DFT results

dissociation of ScCl₂(NiPr₂)⁺ into ScCl₂⁺ and NiPr₂ in the gas phase by ωB97M-V//ωB97X-D3(BJ) (remark: not checked against measurements) => dissociation energy at 0 K 3.37 eV
ceria (ceric oxide), Gd_Ce, μ_i = μ_i(pure element) for every species by r2SCAN with HSE06 band edges (remark: the guest's 4f shell is frozen; not checked against measurements) => formation energy with Fermi level in mid gap 1.50 eV, most stable charge with Fermi level in mid gap -1 e
amorphous Al₂O₃ with an areal fluorine density of 7.2 atoms/nm², etch step *AlF + *O + HF(g) + H2O(g) → *AlF-F + *O-H + H2O(g) (HF splitting its H-F bond over AlF and O, with H2O as the proton's relay), site with one Al atom bonded in the initial state to F at 1.78 Å and to O at 1.80, 1.88, 1.88 and 1.88 Å, surface supercell of 1.11 nm² by RPBE//r2SCAN+rVV10 (remark: not checked against measurements; a surface atom is also pulled from its site; one patch of a glass that a learned potential made; one site of one small amorphous model; the surface is metastable, as it has a lower form) => reaction energy (from the separated reactants to the separated products) -1.26 eV, reaction energy (from the separated reactants to the adsorbed products, before desorption) -1.76 eV, desorption energy of the gaseous product 0.49 eV
M-phase (P21/c) ZrO₂ (111) film with 6 layers of metal ions and vacuum on both sides, clean film with 2 La on the Zr sublattice and 1 O vacancy per cell (A = 49 Å²), La in the second-outermost cation layer by r2SCAN+rVV10 (remark: not checked against measurements; the k-mesh can miss a band edge) => ionisation energy (face near the dopants) 6.46 eV, ionisation energy (far face) 7.11 eV, electron affinity (face near the dopants) 2.45 eV, electron affinity (far face) 3.10 eV, theoretical band gap (counting any surface states) 4.01 eV
gas-phase ligand-exchange TS for InCl₃ + SiF₄ → InCl₂F + SiClF₃, on the singlet potential energy surface by ωB97X-D3(BJ) => Si-Cl distance (forming bond) 2.33 Å, Si-Cl Mayer bond order (forming bond) 0.68
threefold-coordinated Si with two O and one Si neighbours and an unpaired dangling bond, near the SiO₂/Si(110) interface, 1.4 Å into the amorphous SiO2 from interface 1, total charge 0, reaction: Si-H + NH3 → Si-NH2 + H2 by HSE06 hybrid DFT (remark: one path at one site in one model; an end point may not be fully relaxed; not checked against measurements) => energy of the final state relative to the neutral passivated site alone and NH3 in the gas -0.11 eV
reaction Sc(Me-amd)Cp2* + H* → ScCp2* + HMe-amd* on Sc/Si-terminated ScSi(010) (axes c < a < b), HMe-amd: N,N'-dimethylacetamidine, Me-amd: N,N'-dimethylacetamidinate by rev-vdW-DF2 (remark: this method puts whole depositions too far uphill; an adsorbate's ring lies on the surface, and has nearly left its metal) => reaction energy (each species adsorbed separately) 1.09 eV
SiH2Cl2 adsorbed on GaAs(100)-(2×2), ending in As dimers with one H each, coverage 0.78 per nm², intact by r2SCAN+rVV10 => deformation energy of the surface 0.01 eV, deformation energy of the adsorbate 0.01 eV, interaction energy of the deformed adsorbate and surface -0.43 eV, nonlocal dispersion term of the adsorption energy -0.28 eV, zero-point energy change on adsorption 0.01 eV, highest harmonic wavenumber of the adsorbate 2291 cm-1
NiSi (space group Pnma), free-standing 1.11 nm thick (001) film, 16 atomic layers, both faces Si-terminated and cut 0.59 Å above the next Ni layer, with 5.9 N atoms/nm² adsorbed in an ordered layer on the top face by PBEsol on rescaled r2SCAN geometries (remark: this method missed its lab check on elements' work functions) => work function (mean of the top and bottom faces) 4.69 eV
tantalum heminitride (space group P3̄1m, #162), zinc diffusion by exchange with a vacancy, on the Ta sublattice, in a pair with one Ta vacancy by r2SCAN meta-GGA (remark: not checked against measurements) => solute-vacancy binding energy (positive if they attract) 0.20 eV
amorphous In-Ga oxide (In:Ga = 1:1), H atom (neighbours Ga at 1.57 Å (which has 3 O); nearest O at 2.66 and 2.69 Å) at an O vacancy holding one H (charge +1; as H on metal; the missing O was bonded to 1 In and 2 Ga; nearest metals Ga at 1.9 Å, In at 2.3 Å, Ga at 2.8 Å, In at 3.5 Å and In at 3.6 Å) by LAK on r2SCAN geometries (remark: such values missed their lab check, which had only other elements; a learned potential made the glass) => quadrupole coupling C_Q of ²H 0.082 MHz, field-gradient asymmetry η 0.04
amorphous In-Ga-Zn-O (In:Ga:Zn = 1:4:1), O atom (neighbours Ga at 1.84 Å (which has 4 O), Ga at 1.95 Å (5 O), Ga at 2.06 Å (5 O); 3.13 Å from the defect) at an O vacancy (charge 0; the missing O was bonded to 1 In, 1 Ga and 1 Zn; nearest metals Ga at 1.5 Å, In at 1.6 Å, Zn at 2.2 Å, Ga at 3.3 Å and Ga at 3.6 Å) by LAK with a full core hole on r2SCAN geometries (remark: such values missed their lab check; a learned potential made the glass) => shift of the onset of the O K-edge absorption (relative to the same atom without the defect) 0.10 eV, shift of the centroid of the O K-edge absorption (relative to the same atom without the defect) 0.14 eV